At the r2SCAN+rVV10 level, the reaction [C6H5N]H* + Hf(NMe2)4 → [C6H5N]Hf(NMe2)3* + HNMe2 (Hf(NMe2)4 = tetrakis(dimethylamido)hafnium) at a full inhibitor layer of aniline (bound by aniline → C6H6N* + ½ H2; 3.4 per nm²) on bare WC(0001) with an outermost W layer (lateral cell area: 0.88 nm²) (remark: the layer has a lower form) shows a Bader charge of the reacting H atom at the transition state of 0.47 e and a Bader charge of the reacting Hf atom at the transition state of 2.46 e.
At the r2SCAN+rVV10 level, isopropoxodimethylaluminium adsorbed on a full inhibitor layer of butanethiol (bound by BuSH → C4H9S* + ½ H2; 6.1 per nm²) on pristine W(110) (lateral cell area: 1.48 nm²) (remark: not checked against measurements) shows a molecular adsorption energy (negative if bound) of -0.37 eV.
At the transition-state theory on rev-vdW-DF2//r2SCAN+rVV10 level, the reaction Ru(acac)(CO)2* + H2 → RuH(CO)2* + Hacac on β-Si3N4(0001) with 6.0 OH and 6.0 NH per nm², carrying the product of O-H* + Ru(acac)2(CO)2 → O-Ru(acac)(CO)2* + Hacac (1.50 nm² cell, gas at 10 Pa) (remark: not checked against measurements; the precursor's own reaction is doubtful; the slab has a lower form) shows a log10 of the net rate per site in s⁻¹, ignoring competing reactions (150 °C) of -3.2, a log10 of the net rate per site in s⁻¹, ignoring competing reactions (250 °C) of -2.1, a log10 of the net rate per site in s⁻¹, ignoring competing reactions (350 °C) of -1.4 and a log10 of the net rate per site in s⁻¹, ignoring competing reactions (450 °C) of -0.9.
According to transition-state theory on HSE06-D3(BJ)//r2SCAN+rVV10, tetrakis(ethylmethylamido)hafnium adsorbed on hydroxylated m-HfO<sub>2</sub>(-111) (2.3 terminal OH/nm², 2.3 bridging OH/nm²) (lateral cell area: 1.31 nm²) (remark: not checked against measurements) has a Arrhenius activation energy of molecular desorption (250 °C) of 2.42 eV, a log10 of the rate constant of molecular desorption in s⁻¹ (150 °C) of -3.7, a log10 of the rate constant of molecular desorption in s⁻¹ (250 °C) of 1.9, a log10 of the rate constant of molecular desorption in s⁻¹ (350 °C) of 5.6 and a log10 of the rate constant of molecular desorption in s⁻¹ (450 °C) of 8.3.
According to transition-state theory on r2SCAN+rVV10, the reaction [C4H9S]* + MoO2Cl2 → Cl* + [C4H9S]MoO2Cl at a full inhibitor layer of butanethiol (bound by BuSH → C4H9S* + ½ H2; 5.0 per nm²) on (110)-oriented Mo with a (2×1) superstructure of O in threefold hollows (one O per two surface Mo atoms) (1.82 nm² surface unit cell, gas-phase pressure of 10 Pa) (remark: not checked against measurements; from a constrained structure, not a true saddle; the separated products may be too high; the top may be a constrained point on the way into the layer; with estimated vibrations) has a log10 of the net rate per site in s⁻¹, ignoring competing reactions (250 °C) of -7.8, a log10 of the net rate per site in s⁻¹, ignoring competing reactions (400 °C) of -6.2 and a log10 of the net rate per site in s⁻¹, ignoring competing reactions (550 °C) of -5.1.
At the transition-state theory on HSE06-D3(BJ)//r2SCAN+rVV10 level, the reaction O-H* + Mo(MeCp)(CO)2(NO) → O-Mo(CO)2(NO)* + MeCpH (Mo(MeCp)(CO)2(NO) = dicarbonyl(methylcyclopentadienyl)(nitrosyl)molybdenum) at a full inhibitor layer of bis(dimethylamino)dimethylsilane (bound by SiMe2(NMe2)2 + H* → SiC4H12N* + C2H7N; 2.1 per nm²), less one molecule per cell, on OH-terminated amorphous SiO<sub>2</sub> (4.1 OH nm⁻²) (1.45 nm² surface unit cell, gas-phase pressure of 10 Pa) (remark: not checked against measurements; a higher saddle may lie on the way; an unconfirmed saddle; one patch of a glass that a learned potential made; the reference layer relaxed to a lower form; the slab has a lower form; with estimated vibrations) shows a log10 of the net rate per site in s⁻¹, ignoring competing reactions (150 °C) of -13.8, a log10 of the net rate per site in s⁻¹, ignoring competing reactions (250 °C) of -11.6 and a log10 of the net rate per site in s⁻¹, ignoring competing reactions (350 °C) of -10.0.
According to rev-vdW-DF2//r2SCAN+rVV10, triethylaluminium adsorbed on a full inhibitor layer of butanethiol (bound by BuSH → C4H9S* + ½ H2; 6.1 per nm²), less one molecule per cell, on pristine Cu(111) (lateral cell area: 1.48 nm²) (remark: not checked against measurements) has a molecular adsorption energy (negative if bound) of -0.60 eV.
At the transition-state theory on r2SCAN+rVV10 level, the reaction Ru(EtCp)2 → C14H17Ru* + H* (by C-H scission; Ru(EtCp)2 = bis(ethylcyclopentadienyl)ruthenium) at a full inhibitor layer of 1-octanethiol (bound by OctSH → C8H17S* + ½ H2; 5.7 per nm²) on pristine Ru(0001) (1.57 nm² surface unit cell, gas-phase pressure of 10 Pa) (remark: not checked against measurements; from a constrained structure, not a true saddle; the final products' energy is unknown; the inhibitors move aside, over an unknown barrier; with estimated vibrations) shows a log10 of the net rate per site in s⁻¹, ignoring competing reactions (150 °C) of -94.9, a log10 of the net rate per site in s⁻¹, ignoring competing reactions (250 °C) of -77.1 and a log10 of the net rate per site in s⁻¹, ignoring competing reactions (350 °C) of -64.9.
According to optB88-vdW//r2SCAN+rVV10, the reaction Ge-H* + PH2(tBu) → Ge-PH(tBu)* + H2 (PH2(tBu) = (tert-butyl)phosphine) on Ge(100)-(2×1) with H-Ge-Ge-H surface dimers (one H per dimer atom) (lateral cell area: 1.28 nm²) (remark: r2SCAN+rVV10 missed its lab check on barriers) has an activation barrier (from the adsorbed state) of 1.81 eV and a transition-state energy (relative to the separated reactants) of 1.37 eV.
At the optB88-vdW//r2SCAN+rVV10 level, the reaction [C4H9S]* + MoCl5 → Cl* + [C4H9S]MoCl4 at a full inhibitor layer of butanethiol (bound by BuSH → C4H9S* + ½ H2; 6.5 per nm²), less one molecule per cell, on pristine (110) surface of NiAl (lateral cell area: 0.92 nm²) (remark: not checked against measurements; a lower path may exist; from a constrained structure, not a true saddle; the reference layer relaxed to a lower form; the top may be a constrained point on the way into the layer) shows a transition-state energy (relative to the separated reactants) of -0.12 eV.
According to transition-state theory on optB88-vdW//r2SCAN+rVV10, the reaction Cl* + MoOCl4 → MoOCl5* (bound by one of its O in the place of that Cl) on Si(100)-(2×1) with Cl-Si-Si-Cl surface dimers (one Cl per dimer atom) (1.18 nm² surface unit cell, gas-phase pressure of 10 Pa) (remark: r2SCAN+rVV10 missed its lab check on sticking probabilities; with estimated vibrations) has a log10 of the rate constant of the reaction from the adsorbed state in s⁻¹ (250 °C) of 2.6.
At the rev-vdW-DF2//r2SCAN+rVV10 level, the reaction HfCp(NMe2)3 → C11H22HfN3* + H* (by C-H scission, on the surface's metal atoms; HfCp(NMe2)3 = (cyclopentadienyl)tris(dimethylamido)hafnium) on bare cubic TaN(100), distorted (1.54 nm² cell) (remark: r2SCAN+rVV10 missed its lab check on barriers; a structure isn't fully relaxed; includes a rearrangement of the surface; its electronic state is in doubt; the ideal slab's distortion is peculiar to this cell) shows an activation barrier (from the adsorbed state) of 1.05 eV.
According to r2SCAN+rVV10, the reaction Ru(chd)(CO)2* + H2 → RuH(CO)2(chd·H)* (and then RuC8H10O2 leaves to the gas) on amorphous Ta<sub>2</sub>O<sub>5</sub> with 4.7 OH per nm² on which Ru(chd)(CO)<sub>3</sub> has adsorbed as Ru(chd)(CO)<sub>2</sub>* with release of CO (lateral cell area: 1.27 nm²) (remark: not checked against measurements; one patch of a glass that a learned potential made; the precursor's own reaction is doubtful; the slab has a lower form) has a reaction energy (from the separated reactants to the adsorbed products) of -0.48 eV, a reaction energy (from the separated reactants to the separated products) of 0.68 eV and a desorption energy of the gaseous product of 1.16 eV.
At the transition-state theory on rev-vdW-DF2//r2SCAN+rVV10 level, the reaction Mo(PhEt)2 → Mo(PhEt)* + PhEt* (Mo(PhEt)2 = bis(ethylbenzene)molybdenum) on pristine Co(0001) (1.47 nm² surface unit cell, gas-phase pressure of 10 Pa) (remark: this method missed its lab check on sticking probabilities; from a constrained structure, not a true saddle; with estimated vibrations) shows a log10 of the reverse rate constant in s⁻¹ (250 °C) of -0.4.
According to transition-state theory on optB88-vdW//r2SCAN+rVV10, the reaction O-H* + MoO2(acac)2 → O-MoO2(acac)* + Hacac (MoO2(acac)2 = bis(acetylacetonato)dioxomolybdenum) on TiN(111), with a full layer of O in the places of the next N, and H on one O in three (1.62 nm² cell, gas at 10 Pa) (remark: r2SCAN+rVV10 missed its lab check on sticking probabilities; a structure isn't fully relaxed; includes a rearrangement of the surface; other bonds change too; the path was followed in a higher electronic state) has a Arrhenius activation energy of the reaction from the adsorbed state (250 °C) of 1.56 eV and a log10 of the rate constant of the reaction from the adsorbed state in s⁻¹ (250 °C) of -2.0.
According to transition-state theory on rev-vdW-DF2//r2SCAN+rVV10, bis(ethylcyclopentadienyl)ruthenium adsorbed on a full inhibitor layer of aniline (bound by aniline + OH* → C6H6N* + H2O; 2.7 per nm²) on a-MoO<sub>3</sub> with 4.1 OH/nm² (Mo native oxide model) (1.46 nm² surface unit cell, gas-phase pressure of 10 Pa) (remark: not checked against measurements; one patch of a glass that a learned potential made; with estimated vibrations) has a log10 of the equilibrium fractional coverage by the intact molecule, ignoring reactions (250 °C) of -7.3.
At the r2SCAN+rVV10 level, (benzene)(1,3-cyclohexadiene)ruthenium adsorbed on monoclinic ZrO<sub>2</sub>(-111), hydroxylated (4.5 bridging OH per nm²) (lateral cell area: 1.33 nm²) (remark: not checked against measurements) shows a molecular adsorption energy (negative if bound) of -0.99 eV.
At the transition-state theory on rev-vdW-DF2//r2SCAN+rVV10 level, the reaction Ge-H* + MoOCl4 → Ge-MoOCl3* + HCl on 2×1 reconstruction of the Si<sub>0.5</sub>Ge<sub>0.5</sub> (100) surface terminated with one hydrogen per dimerized atom (1.22 nm² surface unit cell, gas-phase pressure of 10 Pa) (remark: this method missed its lab check on sticking probabilities; an electron probably moves on adsorption; one random arrangement of the alloy; with estimated vibrations) shows a log10 of the net rate per site in s⁻¹, ignoring competing reactions (150 °C) of -0.3, a log10 of the net rate per site in s⁻¹, ignoring competing reactions (250 °C) of -0.2, a log10 of the net rate per site in s⁻¹, ignoring competing reactions (350 °C) of -0.1 and a log10 of the net rate per site in s⁻¹, ignoring competing reactions (450 °C) of 0.0.
At the HSE06-D3(BJ)//r2SCAN+rVV10 level, trimethylindium adsorbed on a full inhibitor layer of aniline (bound by aniline + OH* → C6H6N* + H2O; 4.5 per nm²), less one molecule per cell, on amorphous Al2O3 with 7.2 OH per nm² (1.11 nm² cell) (remark: not checked against measurements; one patch of a glass that a learned potential made; the slab has a lower form) shows a molecular adsorption energy (negative if bound) of -1.15 eV.
At the r2SCAN+rVV10 level, the reaction MoCl5 → MoCl4* + Cl* at a full inhibitor layer of butanethiol (bound by BuSH → C4H9S* + H*; 4.4 per nm²) on clean (010) surface of orthorhombic NiSi (Pnma, b < a and b < c) (lateral cell area: 1.13 nm²) (remark: the slab has a lower form) shows a Bader charge of the reacting Mo atom at the transition state of 1.68 e and a Bader charge of the reacting Cl atom at the transition state of -0.62 e.